First-principles data

We ran HSE06 on tetragonal MgFe2MnN (P4/mmm, tetragonal) (under biaxial strain of -1% in the (001) plane) and found that its density of states within about 0.2 eV of the Fermi level is 0.214 states/eV per atom, its spin polarisation near the Fermi level is -72.33 % and its largest spin moment on one atom is 3.136 μB.
When orthorhombic ordered In0.8Ga0.2As0.2Sb0.8 (Imm2, orthorhombic) (under biaxial strain of -0.8% in the (001) plane) is calculated with PBEsol (remark: doubtful), the energy relative to the unstrained cell is 0.866 meV/atom.